Calculated properties

Formula, Case, Theory, Remark, Se 4p AO contribution to the excess-electron MO (fragmented anion) [%], RMS orbital radius r_rms of the additional electron in the fragmented negative ion [Å]
gaseous SeMe(NHtBu), name: (tert-butylamido)(methyl)selenium, ωB97M-V//ωB97X-D3(BJ), the ion is at best metastable, 95, 1.6